DFT results

Crystal & Space group & System & Method & Remark & Result \\
\hline
hexagonal TaWCo$_6$ & P$\bar{6}$m2, hexagonal & biaxially strained by +0.75% in the (11$\bar{2}$0) plane & PET-OMat-S (machine-learned potential) & - & strain energy per atom 1.833 meV/atom; mean in-plane stress σ$_∥$ (positive = tensile) 3.306 GPa \\
tetragonal Li$_2$MnF$_6$ & P4$_2$/mnm, tetragonal & biaxially strained by -1.6% in the (001) plane & MACE-MPA-0 (machine-learned potential) & - & strain energy per atom 1.911 meV/atom; mean in-plane stress σ$_∥$ (positive = tensile) -1.822 GPa \\
InAs & - & biaxially strained by -3% in the (001) plane & GFN1-xTB (tight binding) & - & strain energy per atom 7.204 meV/atom; mean in-plane stress σ$_∥$ (positive = tensile) -1.415 GPa \\
rhombohedral InVC$_2$ & R3m, rhombohedral & biaxially strained by +4.5% in the (11$\bar{2}$0) plane & PET-OMAD-S (machine-learned potential) & - & strain energy per atom 36.27 meV/atom; mean in-plane stress σ$_∥$ (positive = tensile) 9.312 GPa \\
trigonal AlCu$_2$InO$_4$ & P$\bar{3}$m1, trigonal & (0001) in-plane biaxial strain of -2.4%, no out-of-plane cell relaxation & MACE-MPA-0+D3(BJ) (machine-learned potential) & - & strain energy per atom 12.11 meV/atom; mean in-plane stress σ$_∥$ (positive = tensile) -7.223 GPa \\
rhombohedral CdSiSeTe$_2$ & R3m, rhombohedral & (0001) in-plane biaxial strain of -3.6%, no out-of-plane cell relaxation & rVV10 & doubtful & strain energy per atom 24.48 meV/atom \\
ZrTiO4 & Pmma & -1.5% uniaxial strain along [010] & rigid-ion Morse (force field) & - & strain energy per atom 3.479 meV/atom; uniaxial stress (+ tensile, − compressive) -5.767 GPa \\
3R-WS$_2$ & - & (0001) in-plane biaxial strain of -4.5%, no out-of-plane cell relaxation & PBE+D3(BJ) & - & strain energy per atom 75.91 meV/atom; mean in-plane stress σ$_∥$ (positive = tensile) -16.96 GPa \\
alpha-PbO & - & biaxially strained by +0.75% in the (001) plane & rev-vdW-DF2 & - & strain energy per atom 0.682 meV/atom; mean in-plane stress σ$_∥$ (positive = tensile) 0.764 GPa \\
trigonal ScGaAl$_2$N$_4$ & P3m1, trigonal & biaxially strained by -1.5% in the (0001) plane & PET-MAD-S 1.6 (machine-learned potential) & - & strain energy per atom 6.317 meV/atom; mean in-plane stress σ$_∥$ (positive = tensile) -5.972 GPa \\
trigonal GaAlN$_2$ & P3m1, trigonal & biaxially strained by +3.6% in the (0001) plane & GGA-PBE & - & strain energy per atom 36.52 meV/atom; mean in-plane stress σ$_∥$ (positive = tensile) 13.82 GPa \\
HfZrSe$_3$Te & - & 2D slab, +1% in-plane biaxial strain & PET-OMAD-S (machine-learned potential) & - & strain energy per atom 1.521 meV/atom; average in-plane stress (tensile positive) 0.593 N/m \\
Zr3Al3C5 & P63/mmc & -2.4% biaxial strain in the (11-20) plane & PET-OMat-S (machine-learned potential) & - & strain energy per atom 18.88 meV/atom; mean in-plane stress σ$_∥$ (positive = tensile) -10.60 GPa \\
monoclinic GeSi$_2$N$_4$ & Cc, monoclinic & (001) in-plane biaxial strain of +2%, no out-of-plane cell relaxation & GFN1-xTB (tight binding) & - & strain energy per atom 11.40 meV/atom; mean in-plane stress σ$_∥$ (positive = tensile) 8.039 GPa \\
monoclinic SnSi$_2$O$_6$ & C2, monoclinic & biaxially strained by -1.6% in the (001) plane & SevenNet-0+D3(BJ) (machine-learned potential) & - & strain energy per atom 1.443 meV/atom; mean in-plane stress σ$_∥$ (positive = tensile) -1.057 GPa \\
SnPtSe$_4$ & - & 2D slab, +1.5% in-plane biaxial strain & optB88-vdW & - & strain energy per atom 4.675 meV/atom; average in-plane stress (tensile positive) 1.161 N/m \\
Pb3SnSeTe3 & P4/mmm & +0.5% uniaxial strain along [110] & GFN1-xTB (tight binding) & - & strain energy per atom 0.666 meV/atom; uniaxial stress (+ tensile, − compressive) 1.530 GPa \\
orthorhombic Mg$_3$ZnO$_4$ & Cmmm, orthorhombic & biaxially strained by +1.2% in the (001) plane & MACE-MPA-0 (machine-learned potential) & - & strain energy per atom 2.907 meV/atom; mean in-plane stress σ$_∥$ (positive = tensile) 3.913 GPa \\
TiO2-II & Pbcn & -0.5% uniaxial strain along [001] & GFN1-xTB (tight binding) & - & strain energy per atom 0.154 meV/atom; uniaxial stress (+ tensile, − compressive) -1.085 GPa \\
orthorhombic Pb$_2$TiSnO$_6$ & Amm2, orthorhombic & +3.6% shear, axes [010] and [001] & SevenNet-0 (machine-learned potential) & - & strain energy per atom 2.888 meV/atom; tangential stress 1.881 GPa \\
Al4 S2 Se1 Te1 & P3m1 & +1.5% biaxial strain in the (0001) plane & HSE & doubtful: it includes the strain energy of another functional's geometry & strain energy per atom -4.021 meV/atom \\
trigonal LaYO$_3$ & P3m1, trigonal & biaxially strained by -0.5% in the (10$\bar{1}$0) plane & GGA-PBEsol & - & strain energy per atom 0.291 meV/atom; mean in-plane stress σ$_∥$ (positive = tensile) -0.532 GPa \\
ice VIII (H$_2$O) & - & (001) in-plane biaxial strain of +1%, no out-of-plane cell relaxation & revPBE+D3 & - & strain energy per atom 0.307 meV/atom; mean in-plane stress σ$_∥$ (positive = tensile) 0.848 GPa \\
LiAg2 & P-62m & -3.6% uniaxial strain along [1-100] & RPBE & - & strain energy per atom 4.019 meV/atom; uniaxial stress (+ tensile, − compressive) -1.852 GPa \\
monoclinic Hf$_2$CN & C2, monoclinic & (001) in-plane biaxial strain of +2.25%, no out-of-plane cell relaxation & PET-OMAD-S (machine-learned potential) & - & strain energy per atom 20.68 meV/atom; mean in-plane stress σ$_∥$ (positive = tensile) 11.99 GPa \\
orthorhombic InGaAsSb & Pmm2, orthorhombic & (100) in-plane biaxial strain of +2.4%, no out-of-plane cell relaxation & PBE+D3 & - & strain energy per atom 12.27 meV/atom; mean in-plane stress σ$_∥$ (positive = tensile) 2.707 GPa \\
rhombohedral Ga$_5$Al$_3$P$_4$As$_4$ & R3m, rhombohedral & biaxially strained by +1% in the (10$\bar{1}$0) plane & MACE-MPA-0 (machine-learned potential) & - & strain energy per atom 2.011 meV/atom; mean in-plane stress σ$_∥$ (positive = tensile) 1.440 GPa \\
monoclinic InGa$_2$Al$_2$Sb$_5$ & Cm, monoclinic & biaxially strained by +2.4% in the (010) plane & GGA-PBE & - & strain energy per atom 10.13 meV/atom; mean in-plane stress σ$_∥$ (positive = tensile) 2.128 GPa \\
cubic LaB$_6$ & Pm$\bar{3}$m, cubic & (001) in-plane biaxial strain of +3%, no out-of-plane cell relaxation & PET-OMat-S (machine-learned potential) & - & strain energy per atom 26.83 meV/atom; mean in-plane stress σ$_∥$ (positive = tensile) 13.13 GPa \\
double perovskite Ba$_2$YNbO$_6$ & - & +1.5% axial strain in the [111] direction & PET-OMat-S+D3(BJ) (machine-learned potential) & - & strain energy per atom 1.859 meV/atom; uniaxial stress (+ tensile, − compressive) 2.551 GPa \\
hexagonal WSeTe & P$\bar{6}$m2, hexagonal & (0001) in-plane biaxial strain of +1%, no out-of-plane cell relaxation & rev-vdW-DF2 & - & strain energy per atom 2.615 meV/atom; mean in-plane stress σ$_∥$ (positive = tensile) 1.863 GPa \\
zincblende SiC & - & biaxially strained by +3% in the (111) plane & PET-OMAD-S (machine-learned potential) & - & strain energy per atom 30.51 meV/atom; mean in-plane stress σ$_∥$ (positive = tensile) 14.88 GPa \\